Computed values

[r2SCAN] LiBH4 (Ama2): mean Bader atomic volume of lithium = 3.8 Å³, mean Bader atomic volume of boron = 4.0 Å³, mean Bader atomic volume of hydrogen = 10.6 Å³